First-principles data

protonolysis reaction Ti(OH)$_{3}$Br(g) + H$_{2}$O(g) → Ti(OH)$_{4}$(g) + HBr(g) / CCSD(T)//ωB97X-D3(BJ) (remark: the same calculation in ωB97M-V missed its lab check on activation energies; the saddle lies below the separated products; its basis overbinds saddles with such heavy atoms, so the barrier is probably too low) / 298 K activation enthalpy for the singlet channel measured from the separated-reactant asymptote: 19.2 kJ/mol
gas-phase ligand-exchange reaction HfH$_{2}$F$_{2}$ + SiH$_{4}$ → HfH$_{3}$F + SiH$_{3}$F / PW6B95-D3(BJ)//ωB97X-D3(BJ) (remark: not checked against measurements; the saddle lies below the separated products) / 298 K activation enthalpy for the singlet channel measured from the separated-reactant asymptote: 91.4 kJ/mol